Computed values

formula, space group, method, formation energy [eV/atom]
Ca₃InP₄Ru, P2₁2₁2, r2SCAN meta-GGA, -0.92